Formula, Symmetry, System, Functional, Remark, Highest Γ-point phonon frequency [cm^-1]
Pb1 S1 Sn1 Te1, #59, -, DFT (PBE), without LO-TO splitting, 161
C2 Si1 Ti1, #156, "ε_[0001] = -2%, uniaxial", DFT (PBE), without LO-TO splitting, 806